| Compound | System | Theory | Length of the new Ge-F bond in the product [Å] | Length of the new Ge-H bond in the product [Å] |
|---|---|---|---|---|
| Ge(100)-(2×1), with one SH and one H on each dimer, and every SH on the same side of the row | etch step (*Ge)2(*GeH)Ge(SH) + HF(g) + H2O(g) → (*Ge)2GeF(SH) + *GeH2 + H2O(g) (HF breaking the Ge-Ge dimer bond, with H2O as the proton's relay), at a site where one Ge atom starts bonded to S at 2.26, Ge at 2.45, Ge at 2.46, Ge at 2.50 Å, 1.28 nm² cell | r2SCAN+rVV10 | 1.78 | 1.52 |